Computed values

trigonal GaAl2As3 in P3m1 / GLLB-SC / effective mass of electrons 0.09 m_e
tetragonal ZrO2 / HSE06@PBE / calculated minimum direct band gap 6.206 eV [measured: ZrO2 (tetragonal, P42/nmc): smallest direct gap 5.87 eV (film, nanostructure, 5 nm layers in Al2O3 nanolaminate, Al2O3 absorption subtracted, optical transmission and reflection)]
HfZrTi2Si4 in Pm, +3% uniaxial strain along [001] / r2SCAN meta-GGA / D(E) averaged from about 0.2 eV below to about 0.2 eV above EF 0.295 states/eV per atom
tetragonal HfTi2N3 in I4/mmm, (001) biaxial strain, ε = +0.75% / DFT (PBE) / mean atomic volume 10.6 Å3/atom